Simulation summary

- SiBrI* → SiBr* + I* step on ZrSi$_{2}$(021) with Si termination and axes c < a < b: rev-vdW-DF2 Si-I distance in the transition state (breaking bond) 3.00 Å, magnitude of the transition state's imaginary frequency (rigid slab) 51 cm-1, net Bader charge on the adsorbate in the transition state -0.54 e, zero-point correction to the forward barrier -0.01 eV
- a-Ti$_{48}$Si$_{12}$C$_{40}$, prepared by melt quenching, static atoms: LDA + Kubo-Greenwood on PBEsol geometries (remark: the same calculation in r2SCAN missed its lab check on glasses; some light atoms bonded to each other; a learned potential made the glass) residual resistivity 223 μΩ cm
- zinc-blende ZnS (space group F-43m, No. 216), carbon substitutional on sulfur: r2SCAN (remark: this charge state isn't settled) distance from the C atom to its nearest neighbour, S (charge +4) 1.69 Å, displacement of the C atom from the lattice site (charge +4) 2.43 Å, distance from the C atom to its nearest neighbour, S (charge +3) 1.77 Å, displacement of the C atom from the lattice site (charge +3) 2.29 Å, distance from the C atom to its nearest neighbour, S (charge +2) 1.72 Å, displacement of the C atom from the lattice site (charge +2) 1.13 Å
- TiN (space group Fm-3m, No. 225), (7 11 9) facet, N-terminated (111) terraces with unreconstructed steps, runner-up edge termination in PBEsol at μ halfway between the pure-element limits, least-coordinated atom N with 2 neighbours, stoichiometric: RPBE on rescaled PBEsol geometries (remark: not checked against measurements; a single point with large forces left, so relaxing it would change the energy; may include a rearrangement that the flat terrace's cell can't make) surface energy (chemical potentials midway between the pure elements' limits) 3.07 J/m²